DFT results

[r²SCAN+SOC] orthorhombic Ta₄W₃Mo (space group Pmmm, orthorhombic): density of states within about 0.4 eV of the Fermi level = 0.773 states/eV per atom